compound & space group & system & theory & remark & result \\
\hline
Ni2AsBi & P-6m2, No. 187 & - & DFT (r2SCAN) & - & ΔH_f -0.09 eV atom⁻¹ \\
(11-20) NbAl surface & P-6m2, No. 187 & 10.3 Å slab & PET-OMat-S (machine-learned potential) & - & surface energy σ 1.68 J m-2 \\
SnGeS2Se2 & Pm & sheet, 1 layer & PBE+D3(BJ) & - & ΔH_f -0.23 eV atom⁻¹ \\
ordered PtS0.5Se1.5 & Pm, No. 6 & - & rev-vdW-DF2 & - & density of electronic states g(E) within roughly 0.2 eV on either side of the Fermi level 0.235 states/eV per atom \\
WSBr & F-43m, No. 216 & Re dopant on a W site (ReW), substitution level 1/8 & hybrid DFT (HSE06) & - & theoretical largest gap near E_F 1.157 eV; theoretical gap between the highest occupied and lowest unoccupied levels 0.000 eV \\
BaSrRuO4 & I4mm & (100) surface, 3.9 Å film & DFT (PBEsol) & - & mean nearest-neighbour (NN) spacing 2.114 Å; film thickness (nucleus to nucleus) 2.748 Å; minimum nearest-neighbour distance 1.922 Å \\
BaMgBO3F & P-6 & - & LDA+U & - & mean atomic volume 13.0 Å^3/atom \\
(0001) Ru2Ir surface & P-3m1, No. 164 & 19.7 Å slab & DFT (PBEsol) & - & workfunction 5.31 eV \\
(110) AlTaO4 surface & I41md, No. 109 & 6.9 Å slab & DFT (r2SCAN) & - & theoretical E_g^dir 3.871 eV \\
A-type La2O3 & - & neutral vacancy on the O sublattice (VO) (6-fold site), 30-site supercell, μ_La at the La-rich limit & DFT (PBE) & doubtful: it includes the strain energy of another functional's geometry & formation energy E_f 0.80 eV \\
(010) Cd3SeTe2 surface & Imm2, No. 44 & 6.7 Å slab & DFT (PBEsol) & - & conduction band minimum below the vacuum level 3.91 eV \\
Cd3S2Se & P3m1, No. 156 & neutral Cd interstitial (Cd_i), simulation box of 36 atoms & DFT (PBE) & - & displacement d_max of the most displaced host atom 0.165 Å \\
NiAl2 & Immm & (001) surface, 16.0 Å film & DFT (PBE) & - & density of electronic states g(E) within roughly 0.2 eV on either side of the Fermi level 0.474 states/eV per atom \\
Hf2CuAl3 & Cm, No. 8 & - & DFT (PBE) & - & density of electronic states g(E) within roughly 0.2 eV on either side of the Fermi level 0.359 states/eV per atom \\
SnSi4C3Ge2 & Cm, No. 8 & neutral vacancy on the Si sublattice (VSi) (site 2 of 4), simulation box of 30 atoms & DFT (PBE) & - & density of electronic states g(E) within roughly 0.4 eV on either side of the Fermi level 0.194 states/eV per atom \\
ordered Ga0.75Al0.25As & Pm, No. 6 & neutral Al-on-As antisite (AlAs) (site 6 of 8), 32 atoms per supercell, pure elements as reference & PET-MAD-S 1.6 (machine-learned potential) & - & formation energy E_f 3.38 eV \\